Simulation summary

- ZnSiN<sub>2</sub> (zinc silicon nitride) (R-3m): PET-OMat-S (machine-learned potential) lowest optical-branch frequency at the BZ center (negative for an imaginary mode) 84.90 cm-1, average κ<sub>L</sub> at 300 K 9.539 W m-1 K-1, basal-plane (⊥ c) lattice thermal conductivity at T = 300 K 11.98 W m-1 K-1, κ<sub>L</sub> along the c axis at 300 K 4.665 W m-1 K-1, Tr(κ<sub>L</sub>)/3 at 300 K with zero isotopic mass variance 9.708 W m-1 K-1
- S3 Se1 V1 W1 (P3m1), on the lattice of TaWS3Se: rVV10 DOS within ~0.2 eV of E<sub>F</sub> 0.252 states/eV per atom, near-E<sub>F</sub> spin polarization -67.73 %, largest local spin magnetic moment μ<sub>spin</sub> 0.841 Bohr magnetons
- RbNaO (F-43m): HSE06 hybrid DFT mean atomic volume 20.7 Å3/atom
- YZnGa2Al4 (P4/mmm): GGA-PBEsol lowest optical-branch frequency at the BZ center (negative for an imaginary mode) 72.21 cm-1
- Ga2BP3 (Imm2): HSE06 hybrid DFT calculated smallest valence-to-conduction band gap at the same k-point 1.924 eV, reciprocal of the direction-averaged inverse hole effective mass 0.256 mₑ
- SrSiN<sub>2</sub> (Cmce): GGA-PBEsol (remark: without LO-TO splitting) highest-frequency Γ mode without LO–TO splitting 1075 cm-1
- Sr<sub>2</sub>CuZnO<sub>4</sub> (P4/mmm): r2SCAN meta-GGA (remark: without LO-TO splitting) highest-frequency Γ mode without LO–TO splitting 765 cm-1
- Sc2CH2 (P-3m1), +1% biaxial strain in the (0001) plane, other dimensions held: LDA (VWN) calculated bandgap energy 0.00 eV
- KAlSe<sub>2</sub> (C2): GGA-PBEsol compression modulus 15 GPa
- In<sub>2</sub>GaAs<sub>2</sub>Sb (P3m1): TM calculated bandgap energy 0.00 eV
- YRhPdZn (F-43m): SevenNet-0 (machine-learned potential) (remark: without LO-TO splitting) highest-frequency Γ mode without LO–TO splitting 152 cm-1
- WPtS<sub>3</sub>Se (P3m1): HSE06 hybrid DFT DOS within ~0.2 eV of E<sub>F</sub> 0.121 states/eV per atom
- beta-magnesium pyrovanadate, +1.6% uniaxial strain along [100], other dimensions held: MACE-MPA-0 (machine-learned potential) strain energy 1.431 meV/atom, uniaxial tensile stress (negative in compression) 2.246 GPa
- BeCd<sub>3</sub>S<sub>4</sub> (P-43m), -0.5% biaxial strain in the (001) plane: r2SCAN meta-GGA mean atomic volume 22.1 Å3/atom
- Al3GaTe6 (P1): r2SCAN meta-GGA (remark: doubtful) static dielectric constant 9.9
- HfTi<sub>2</sub>Cr (Immm): GGA-PBEsol ΔH<sub>f</sub> 0.04 eV atom⁻¹